HfNbC2 [Fmmm] was studied in RPBE (remark: doubtful: it includes the strain energy of another functional's geometry), where its energy relative to the ordered Pmmn structure equals -2.592 meV per atom.